Computed values

Formula; Space group; Functional; Average electron effective mass [mₑ]
potassium nitride (KN3); #123; LDA; 0.66
AgInP2Se5S; #1; BEEF-vdW; 0.24